Computed values

* Ta₃TiC₄ (Pmmm): hybrid DFT (HSE06) average volume per atom 10.8 Å³/atom
* TiMo₃Se₂Te₆ (P3m1), under uniaxial strain of -1% in the [11̄00] direction: r2SCAN+rVV10 average volume per atom 24.7 Å³/atom
* CuAu-type NiPt: AM05 average volume per atom 12.8 Å³/atom
* SrOs2O6 (P-31m): DFT (r2SCAN) average volume per atom 13.9 Å³/atom